According to r²SCAN, N_O in amorphous In-Ga-Zn-O (In:Ga:Zn = 2:1:2) (O site with Ga–O = 1.80 Å, Zn–O = 1.96 Å and In–O = 2.10 Å before defect formation) (remark: a learned potential made the glass; not checked against measurements, and a related check on crystals missed; the RPA puts such levels lower in energy; one site in one model) has a (+1/−1) defect level below the bottom of the conduction band of 0.70 eV.
At the GGA-PBEsol level, the 33.3°[111] (-1 7 -6)/(-2 3 -1) ATGB in fcc Cu (remark: not checked against measurements) shows a grain-boundary energy γGB of 1.06 J/m².
At the rev-vdW-DF2 level, the reaction HCHO* → CH2* + O* on Ni/Si-terminated NiSi(111) shows a r(C···O) of the scissile bond in the transition structure of 2.04 Å, a modulus of the imaginary harmonic frequency of the transition structure on a rigid slab of 436 1/cm, a net atomic Bader charges summed over the adsorbate in the transition state of -1.89 e and a ZPVE correction to the forward barrier height of -0.09 eV.
According to r²SCAN-D4/SMD//B3LYP-D4 with no outer waters, the formation of [Cu(NH3)4(H2O)2]²⁺ from [Cu(NH3)3(H2O)2]²⁺ and NH3 in water (remark: the same calculation in ωB97M-V/SMD missed its lab check; the method's mean absolute error on like measurements is 8.8 log units) has a log K for binding at 25 °C of 4.9.
According to optB88-vdW//r²SCAN+rVV10, the reaction MoO2Cl2 → MoO2Cl2* (between the inhibitors) at a full inhibitor layer of pyridine (bound by pyridine → C5H4N* + ½ H2; 4.7 per nm²) on clean W(110) surface (supercell area of 1.48 nm²) (remark: not checked against measurements; the inhibitors move aside, over an unknown barrier; the top may be a constrained point on the way into the layer) has a transition-state level, with the zero of energy at the separated reactants of -0.33 eV.
At the r²SCAN+rVV10 level, a C atom (in C6H6Mo; bonded to H, 2 C and Mo; one of 6 alike) of reacted Mo(C6H6)2 (split into C6H6Mo (on O and Ru) and C6H6 (with no bond to the surface)) on Ru(0001) slab with an ordered (2×2) overlayer of O adatoms in threefold hcp positions (¼ monolayer) (coverage = 0.99/nm2) (remark: other products may be lower) shows a length of the C–H bond of 1.08 Å, a carbon–carbon bond length of 1.42 Å, a length of the C–Mo bond of 2.30 Å and a vertical offset Δz from the highest non-H atom of the pre-adsorption surface of 2.5 Å.
At the LAK on r²SCAN geometries level, an O atom (bonded to 3 Ga at 1.83 to 1.98 Å) (the lower in coupling of 2 such) in Ga2O3 in the amorphous phase (non-defective cell, melt-quench realization 1) (remark: such values missed their lab check; a learned potential made the glass) shows a ¹⁷O quadrupolar coupling constant C_Q of 5.17 MHz.
According to ωB97X-D3(BJ), the encounter complex in the gas-phase protolytic reaction of Al(CH3)3 with N2H4 yielding Al(NH2NH)(CH3)2 and CH4 (S = 0) has a separation of the hydrogen and carbon atoms between which the reaction forms a bond of 2.54 Å and a bond order (Mayer) of the H–C bond formed on going from reactants to products of 0.03.
At the transition-state theory on HSE06-D3(BJ)//r²SCAN+rVV10 level, the reaction MoCl4* + H2 → MoHCl3* + HCl on O-MoCl4*-bearing amorphous TiO2 surface with 4.1 OH per nm², made by O-H* + MoCl5 → O-MoCl4* + HCl (1.46 nm² supercell, gas pressure 10 Pa) (remark: not checked against measurements; one patch of a glass that a learned potential made) shows an Arrhenius Ea of the reaction from the adsorbed state at 250 °C of 1.06 eV, a base-10 logarithm of the unimolecular rate constant from the adsorbed state in s⁻¹ at 250 °C of 1.7, a lg(k_rev/s⁻¹), T = 250 °C of 12.4, an Ea,des of the gaseous product at 250 °C (Arrhenius) of 0.50 eV, a log10(k_des/s⁻¹) of the gaseous product at 250 °C of 10.6 and a log10 of the reactive sticking coefficient at 250 °C of -13.0.
According to transition-state theory on ωB97M-V//r²SCAN+rVV10, tetrakis(dimethylamido)hafnium adsorbed on a full inhibitor layer of bis(dimethylamino)dimethylsilane (bound by SiMe2(NMe2)2 + H* → SiC4H12N* + C2H7N; 2.1 per nm²), less one molecule per cell, on a-SiO2 with a surface OH coverage of 4.1 per nm² (1.45 nm² supercell, gas pressure 10 Pa) (remark: not checked against measurements; one patch of a glass that a learned potential made; the reference layer relaxed to a lower form; the slab has a lower form; with estimated vibrations) has a log10 θ_mol,eq (fractional, non-reactive) at 250 °C of -7.6.
According to GGA-PBEsol, HfPtAl in P-62m (r2SCAN lattice parameters and atomic positions) has a ρ₀λ product along a (constant mean free path approximation) of 25.7 ×10⁻¹⁶ Ω m², a c-axis ρ₀λ figure of merit in the constant-mean-free-path approximation of 8.72 ×10⁻¹⁶ Ω m² and a ρ0λ from the directionally averaged conductivity in the constant-mean-free-path approximation of 15.6 ×10⁻¹⁶ Ω m².
At the r²SCAN+rVV10 level, a single Cu adatom on graphene under 3% of biaxial tension shows a nearest-neighbour distance to C at the saddle point for the most facile hop of 2.02 Å, a height h at the TS of the most favorable hop, above the top atom of the clean surface of 2.09 Å, a Bader charge at the transition state of the lowest-barrier hop of 0.17 e and an adatom spin moment magnitude (Hirshfeld) at the lowest-barrier hopping saddle point of 0.70 Bohr magnetons.